First-principles data

crystal  space group  theory  result
Pd6Ge2Si  P-6, #174  MACE-MPA-0 (machine-learned potential)  Hill shear modulus 41.84 GPa; E_VRH 114.7 GPa; C11 201.6 GPa; C12 124.5 GPa; C13 133.1 GPa; C33 155.2 GPa
Rb2AuCuTe2  P-6m2  MACE-MPA-0 (machine-learned potential)  Hill shear modulus 15.64 GPa; E_VRH 39.34 GPa; C11 76.28 GPa; C12 34.81 GPa; C13 7.55 GPa; C33 29.90 GPa
In3Pb  Pm-3m, #221  BEEF-vdW  Hill shear modulus 7.53 GPa; E_VRH 20.88 GPa; C11 36.37 GPa; C12 27.68 GPa; C44 10.88 GPa; Poisson's ratio from the Hill-averaged bulk and shear moduli 0.386
ordered Zr0.5Ti0.5VN2  Pmmm, #47  SevenNet-l3i5 (machine-learned potential)  Hill shear modulus 93.95 GPa; E_VRH 246.5 GPa; Poisson's ratio from the Hill-averaged bulk and shear moduli 0.312; polycrystalline longitudinal elastic wave velocity vl 7.488 km/s; polycrystalline transverse sound velocity 3.916 km/s; elastic Debye temperature θD 604.1 K